Simulation summary

Formula, Case, Functional, Remark, E_ads of the molecule (negative = bound) [eV]
amorphous SiO2 with 4.1 OH per nm², "tetrakis(dimethylamido)hafnium adsorbed on a full inhibitor layer of butylphosphonic acid (bound by BuPO3H2 + OH* → PC4H10O3* + H2O; 3.4 per nm²), 1.45 nm² cell", ωB97M-V//r2SCAN+rVV10, not checked against measurements; one patch of a glass that a learned potential made; the slab has a lower form, -0.90